Calculated properties

LiI (Fm3̄m)
functional: vdW-DF
calculated bandgap energy: 4.53 eV
measured: band gap 6.1 eV (rock salt, mostly low-temperature values)

sylvite (KCl)
functional: DFT-LDA
calculated bandgap energy: 5.10 eV
measured: band gap 8.2 eV

pyrite-type RuSe₂
functional: GGA-PBE
calculated bandgap energy: 0.26 eV
measured: band gap 0.9 eV

hcp Re (P63/mmc), +1.2% biaxial strain in the (0001) plane
functional: r²SCAN
calculated bandgap energy: 0.00 eV
measured: unstrained Re (P63/mmc): band gap 0 eV (a metal, no gap)

Ni₂B (I4/mcm)
functional: GGA-PBEsol
calculated bandgap energy: 0.00 eV
measured: band gap 0 eV (metallic, no gap)

Cs₂NaYCl₆ (Fm3̄m)
functional: HSE06@PBE
calculated bandgap energy: 6.69 eV

zinc-blende BeSe (F4̄3m)
functional: GW (G0W0 from PBE)
calculated bandgap energy: 3.73 eV
measured: band gap 4.2 eV

Na3As-type Li₃P, +1.5% biaxial strain in (112̄0), no Poisson relaxation
functional: GW (G0W0 from PBE)
calculated bandgap energy: 1.46 eV

matlockite-type SrFBr
functional: GLLB-SC
calculated bandgap energy: 8.69 eV

AgCuRu (P3m1)
functional: r²SCAN
calculated bandgap energy: 0.00 eV

CoPtNiAl₃ (P4mm), in the IrPtNiAl₃ lattice
functional: GGA-PBE
calculated bandgap energy: 0.00 eV

BN (Fmm2), +3% biaxial strain parallel to (010)
functional: HSE06@PBE
calculated bandgap energy: 4.44 eV
measured: unstrained BN (hexagonal, P63/mmc): band gap 6.4 eV (approximate)